{"compound": "SrIrO3", "space_group": "P63mc", "method": "vdW-DF-cx", "DOS within ~0.4 eV of EF [states/eV per atom]": 0.441}
{"compound": "Hf2Zr2NbN5", "space_group": "I4mm", "system": "C substituting for N (next to 4 Hf and 2 Zr), 1 in 25", "method": "r2SCAN", "DOS within ~0.4 eV of EF [states/eV per atom]": 0.297}
{"compound": "beta-W-type Nb3In", "system": "scandium-on-niobium substitution, site fraction 1/24", "method": "PBEsol", "DOS within ~0.4 eV of EF [states/eV per atom]": 1.204}
{"compound": "L12 Pt3In", "space_group": "Pm-3m", "system": "Mg substituting for In, 1 in 8", "method": "HSE06", "DOS within ~0.4 eV of EF [states/eV per atom]": 0.577}
{"compound": "trigonal HfTi3C2As2", "space_group": "P3m1, #156", "system": "tantalum-on-titanium substitution (site 1 of 3), site fraction 1/12", "method": "PBEsol", "DOS within ~0.4 eV of EF [states/eV per atom]": 0.522}
{"compound": "hexagonal Sc3Ir2CoSn3", "space_group": "P-62m, #189", "system": "neutral scandium vacancy defect, 27 atoms per supercell", "method": "r2SCAN", "DOS within ~0.4 eV of EF [states/eV per atom]": 0.582, "spin polarization around the Fermi energy [%]": -1.81, "M_tot per cell [μB]": 1.278, "largest atomic spin magnetic moment [μB]": 1.186}
{"compound": "tetragonal HfZr2C3", "space_group": "I4/mmm, #139", "system": "phosphorus-on-carbon substitution (next to 4 Hf and 2 Zr), site fraction 1/15", "method": "r2SCAN+D3(BJ)-ATM", "DOS within ~0.4 eV of EF [states/eV per atom]": 0.145}
{"compound": "cubic perovskite BaNbO3", "space_group": "Pm-3m", "system": "Mn substituting for Nb, 12.5% Mn", "method": "r2SCAN+rVV10", "DOS within ~0.4 eV of EF [states/eV per atom]": 0.237, "spin polarization around the Fermi energy [%]": -20.65, "largest atomic spin magnetic moment [μB]": 4.237}
{"compound": "monoclinic SrCa5Ag6", "space_group": "P2/m, #10", "system": "neutral silver vacancy defect (next to 6 Ag, 6 Ca and 2 Sr), 24 atoms per supercell", "method": "r2SCAN", "DOS within ~0.4 eV of EF [states/eV per atom]": 0.673}
{"compound": "hexagonal LaPtAs", "space_group": "P63/mmc, #194", "method": "MS-PBEl", "DOS within ~0.4 eV of EF [states/eV per atom]": 0.348}
{"compound": "tetragonal PtAgCu2", "space_group": "P4/mmm, #123", "system": "palladium-on-silver substitution, site fraction 1/8", "method": "PBEsol", "DOS within ~0.4 eV of EF [states/eV per atom]": 0.457}
{"compound": "tetragonal Hf4FeGa", "space_group": "P4/mcc, #124", "system": "aluminum-on-gallium substitution, site fraction 1/4", "method": "LDA", "DOS within ~0.4 eV of EF [states/eV per atom]": 1.108}
{"compound": "tetragonal ScPd9Ag2", "space_group": "P4/mmm, #123", "system": "neutral scandium on the palladium site (site 3 of 4), 24 atoms per supercell", "method": "PBEsol", "DOS within ~0.4 eV of EF [states/eV per atom]": 0.704}
{"compound": "monoclinic WPt4Cu3", "space_group": "C2/m, #12", "system": "neutral copper on the platinum site, 32 atoms per supercell", "method": "v2-sregTM", "DOS within ~0.4 eV of EF [states/eV per atom]": 0.567}
{"compound": "tetragonal Y4ScP5", "space_group": "I4/m, #87", "system": "neutral phosphorus vacancy defect (next to 2 Sc and 4 Y), 30 atoms per supercell", "method": "PBEsol", "DOS within ~0.4 eV of EF [states/eV per atom]": 0.243}
{"compound": "B2 VRu", "space_group": "Pm-3m", "system": "La substituting for V, 1 in 16", "method": "r2SCAN+SOC", "DOS within ~0.4 eV of EF [states/eV per atom]": 1.321}
{"compound": "TiRuNiAl", "space_group": "F-43m", "system": "Cu substituting for Ni, 1 in 8", "method": "r2SCAN", "DOS within ~0.4 eV of EF [states/eV per atom]": 0.636}
{"compound": "trigonal Hf2NbS3Te3", "space_group": "P3m1, #156", "method": "HSE12", "DOS within ~0.4 eV of EF [states/eV per atom]": 0.313}
{"compound": "trigonal Sc2HfN3", "space_group": "P-3m1, #164", "system": "neutral hafnium vacancy defect, 24 atoms per supercell", "method": "r2SCAN", "remark": "doubtful: the average over energy may be far from the value at the Fermi level itself, and can even change the other way", "DOS within ~0.4 eV of EF [states/eV per atom]": 0.061}
{"compound": "orthorhombic TaWMo2Se8", "space_group": "Imm2, #44", "method": "LDA", "DOS within ~0.4 eV of EF [states/eV per atom]": 0.279}
{"compound": "orthorhombic Mg4PdPtH8", "space_group": "Cmmm, #65", "method": "r2SCAN", "DOS within ~0.4 eV of EF [states/eV per atom]": 0.090, "energy of mixing ΔE_mix (reference states: Mg2PdH4 and Mg2PtH4, both in space group I4/mmm) [meV atom⁻¹]": -0.873}
{"compound": "UNi2In", "space_group": "Fm-3m", "method": "rVV10", "DOS within ~0.4 eV of EF [states/eV per atom]": 1.594}
{"compound": "tetragonal YPt5As", "space_group": "P4/mmm, #123", "system": "neutral platinum on the arsenic site, 28 atoms per supercell", "method": "LDA", "DOS within ~0.4 eV of EF [states/eV per atom]": 0.399}
{"compound": "trigonal U2AsN2", "space_group": "P-3m1, #164", "system": "silicon-on-arsenic substitution, 25% Si-doped", "method": "r2SCAN", "DOS within ~0.4 eV of EF [states/eV per atom]": 0.803, "spin polarization around the Fermi energy [%]": 89.63, "M_tot per cell [μB]": 11, "largest atomic spin magnetic moment [μB]": 1.538}